r2SCAN with HSE06 band edges gives S on the O site (SO) in Mo2O4(P2O7) [Pnma] (site 4c at 0.05 0.25 0.08) (remark: further charges may be stable) a no. of unpaired e⁻ (charge +4) of 0.00, a no. of unpaired e⁻ (charge +3) of 1 and a no. of unpaired e⁻ (charge 0) of 0.00.